Computed values

r2SCAN+D3(BJ) predicts that Cd₂BiSbGa₂S₈ (space group C2) (remark: doubtful: it includes the strain energy of another functional's geometry) has a ΔE_mix vs. I4̄ CdBiGaS₄ and I4̄ CdSbGaS₄ of 0.330 meV atom⁻¹.